Computed values

Q: What does PBEsol on HSE06 geometries give for a pair made of Ge replacing Si and N replacing O ($\mathrm{Ge_{Si}}$–$\mathrm{N_{O}}$) in quartz (silica) (#154) (charge 0, spin 1/2, about C1 symmetry, nucleus: O with 2 Si at 1.61 Å, 3.13 Å from the atom with the most spin)?
A: The isotropic ¹⁷O HFCC is -1.42 MHz, the ¹⁷O dipolar hyperfine coupling T (A∥ = a$_{iso}$ + 2T) is -1.01 MHz, the ¹⁷O quadrupole coupling constant is -5.22 MHz and the local spin population from Voronoi analysis is 0.005 electrons.